Computed values

crystal, space group, case, experiment, functional, result
intermetallic Ag9Au, "P4/m, tetragonal", -, -, r2SCAN meta-GGA, "mass density 11.20 g cm⁻³; average distance from each atom to its closest neighbor 2.900 Å; a 6.508 Å; c 4.089 Å; ⟨dNN⟩ (Au site, 12-fold coordination) 2.906 Å"
Hf3Zr2NbN6 (hafnium zirconium niobium nitride), "P3m1, trigonal", -, -, r2SCAN meta-GGA, "mass density 10.69 g cm⁻³; average distance from each atom to its closest neighbor 2.249 Å; a 3.127 Å; c 16.43 Å; ⟨dNN⟩ (Nb site, 6-fold coordination) 2.240 Å"
Ta2WS4Te2, "P3m1, trigonal", -, -, r2SCAN+D3(BJ), "mass density 7.847 g cm⁻³; average distance from each atom to its closest neighbor 2.555 Å; a 3.378 Å; c 19.90 Å; ⟨dNN⟩ (W site, 6-fold coordination) 2.704 Å"
intermetallic SrPtTl6, "P4/mmm, tetragonal", -, -, r2SCAN meta-GGA, mass density 10.63 g cm⁻³; average distance from each atom to its closest neighbor 2.999 Å; a 4.850 Å; c 10.02 Å; d_avg (Tl site to first-shell neighbours) 3.188 Å
Mg2Cd2ZnS5 (magnesium cadmium zinc sulfide), "P1, triclinic", "P1-type order, 55% pairs of dissimilar atoms", -, HSE06 hybrid DFT, mass density 3.581 g cm⁻³; average distance from each atom to its closest neighbor 2.425 Å; a 6.967 Å; b 8.079 Å; c 9.000 Å
Ga3N2P, "R32, rhombohedral", -, -, r2SCAN+rVV10, "mass density 3.833 g cm⁻³; average distance from each atom to its closest neighbor 1.915 Å; a 5.577 Å; c 25.87 Å; ⟨dNN⟩ (P site, 3-fold coordination) 2.273 Å"
Pb4GeS5, "I4, tetragonal", -, -, r2SCAN meta-GGA, mass density 6.863 g cm⁻³; average distance from each atom to its closest neighbor 2.777 Å; a 9.292 Å; c 5.950 Å; d_avg (S site to first-shell neighbours) 2.928 Å
barium oxide (BaO), "P63mc, hexagonal", -, "BaO (cubic, Fm-3m): density = 5.992 g/cm³ (single crystal, 298 K)", r2SCAN+rVV10, "mass density 5.330 g cm⁻³; average distance from each atom to its closest neighbor 2.562 Å; a 4.453 Å; c 11.13 Å; ⟨dNN⟩ (Ba site, 4-fold coordination) 2.593 Å"